Q: What does r²SCAN give for NiCrTe3 (space group R-3)?
A: The ρλ along the worst axis is 36.2 ×10⁻¹⁶ Ω m² and the transport spin polarization is 68 %.

Task: estimate the r2SCAN+rVV10 result for MnGeAsO (space group P4/nmm).
Answer: ρλ along the worst axis 346 ×10⁻¹⁶ Ω m²

Task: estimate the r²SCAN result for AgZn6Al (space group P4/mmm).
Answer: ρλ along the worst axis 9.48 ×10⁻¹⁶ Ω m²

Task: estimate the r²SCAN result for LaNiCu2 (space group Cmcm).
Answer: ρλ along the worst axis 25.9 ×10⁻¹⁶ Ω m²

Q: What does r²SCAN give for RhAu8 (space group I4/mmm)?
A: The ρλ along the worst axis is 11.2 ×10⁻¹⁶ Ω m².

Q: What does r2SCAN+rVV10 give for Ba6S2I3Br (space group C2/m)?
A: The ρλ along the worst axis is 37.9 ×10⁻¹⁶ Ω m².

Task: estimate the r²SCAN result for Sc5Ru4Ga (space group P4/mmm).
Answer: ρλ along the worst axis 15.6 ×10⁻¹⁶ Ω m²

Task: estimate the r²SCAN result for Ta2FeCoRh2Zn2 (space group P-4m2).
Answer: ρλ along the worst axis 17.3 ×10⁻¹⁶ Ω m² and transport spin polarization -2 %

Q: What does r²SCAN give for Mg2Rh3Ir3B4 (space group Pm)?
A: The ρλ along the worst axis is 23.7 ×10⁻¹⁶ Ω m².

Q: What does r2SCAN+rVV10 give for Ba3Sr2Au4Zn2 (space group P-3m1)?
A: The ρλ along the worst axis is 37.7 ×10⁻¹⁶ Ω m².

Task: estimate the r2SCAN+rVV10 result for Y6IrTe5 (space group C2/m).
Answer: ρλ along the worst axis 77.4 ×10⁻¹⁶ Ω m² and transport spin polarization -71 %

Q: What does r²SCAN give for Rh4Zn3Ge (space group I4/mmm)?
A: The ρλ along the worst axis is 13.3 ×10⁻¹⁶ Ω m².

Q: What does r²SCAN give for Ta8Rh (space group I4/mmm)?
A: The ρλ along the worst axis is 14.9 ×10⁻¹⁶ Ω m².

Q: What does r²SCAN give for LaNi2Sn2 (space group I4/mmm)?
A: The ρλ along the worst axis is 13.4 ×10⁻¹⁶ Ω m².

Task: estimate the r²SCAN result for Lu2Ir3Si5 (space group Ibam).
Answer: ρλ along the worst axis 34.8 ×10⁻¹⁶ Ω m²

Task: estimate the r²SCAN result for Y10Al3Bi3 (space group P-62m).
Answer: ρλ along the worst axis 50.5 ×10⁻¹⁶ Ω m² and transport spin polarization 14 %

Q: What does r²SCAN give for LaYCoCu (space group Amm2)?
A: The ρλ along the worst axis is 32.2 ×10⁻¹⁶ Ω m² and the transport spin polarization is 33 %.

Q: What does r²SCAN give for Hf5TaRu4 (space group P4/mmm)?
A: The ρλ along the worst axis is 40.9 ×10⁻¹⁶ Ω m².

Task: estimate the r²SCAN result for TiMn3Ga2C2 (space group P3m1).
Answer: ρλ along the worst axis 53.3 ×10⁻¹⁶ Ω m² and transport spin polarization -13 %

Task: estimate the r²SCAN result for La5Cu4Ag (space group P4/mmm).
Answer: ρλ along the worst axis 15.6 ×10⁻¹⁶ Ω m²

Task: estimate the r²SCAN result for Sr2PdCu4Ge3 (space group P-4m2).
Answer: ρλ along the worst axis 59.6 ×10⁻¹⁶ Ω m²

Task: estimate the r²SCAN result for CoNi4Pd3 (space group I4/mmm).
Answer: ρλ along the worst axis 9.43 ×10⁻¹⁶ Ω m² and transport spin polarization 24 %

Task: estimate the r2SCAN+rVV10 result for Cu3ReCl2F6 (space group C2/m).
Answer: ρλ along the worst axis 204 ×10⁻¹⁶ Ω m² and transport spin polarization 100 %

Task: estimate the r²SCAN result for HfZrMoPd (space group P4mm).
Answer: ρλ along the worst axis 17.3 ×10⁻¹⁶ Ω m²